Computed values

At the r2SCAN+rVV10 level, the (210) surface of Rh4CuIn5 [P4/m, no. 83] shows a γ_surf of 1.37 J/m^2.
According to r2SCAN, the (211) surface of MgMo5Zn4Ga10 [I4/m, no. 87] has a γ_surf of 1.78 J/m^2.
At the r2SCAN level, the (0001) surface of Ni4Al7Se2 [R-3m, no. 166] (non-spin-polarized) shows a γ_surf of 0.04 J/m^2.
According to r2SCAN, the (100) surface of Ti4Os2O [Fd-3m, no. 227] has a γ_surf of 2.48 J/m^2.
At the r2SCAN level, the (102) surface of BaLaPd4GeSi3 [P4/mmm, no. 123] shows a γ_surf of 0.99 J/m^2.
At the r2SCAN level, the (001) surface of Na3Li4SrAg2Mg2Te8 [C2/m, no. 12] shows a γ_surf of 0.36 J/m^2.
At the r2SCAN level, the (10-3) surface of Cu5SiAsS7 [P21, no. 4] shows a γ_surf of 0.33 J/m^2.
According to r2SCAN+rVV10, the (021) surface of Rb3CrSe4 [Pnma, no. 62] has a γ_surf of 0.34 J/m^2.
According to r2SCAN+rVV10, the (110) surface of AuSb16F47 [Cm, no. 8] has a γ_surf of 0.35 J/m^2.
At the r2SCAN+rVV10 level, the (100) surface of AgCoSbTe3 [P21, no. 4] (non-spin-polarized) shows a γ_surf of 0.61 J/m^2.
At the r2SCAN+rVV10 level, the (0001) surface of KXe34Cl [P-6m2, no. 187] shows a γ_surf of 0.11 J/m^2.
According to r2SCAN, the (0001) surface of Sc2In2N [R-3m, no. 166] has a γ_surf of 0.72 J/m^2.
At the r2SCAN+rVV10 level, the (100) surface of Li2SiS3 [Cmc21, no. 36] shows a γ_surf of 0.38 J/m^2.
At the r2SCAN level, the (211) surface of eta-carbide Mo6Ni6C (non-spin-polarized) shows a γ_surf of 3.03 J/m^2.
According to r2SCAN, the (010) surface of ordered Ga0.5Al0.5N [Pna21, no. 33] has a γ_surf of 2.24 J/m^2.
According to r2SCAN+D4, the (001) surface of NbMoSb3Se2S2 [P-1, no. 2] has a γ_surf of 0.17 J/m^2.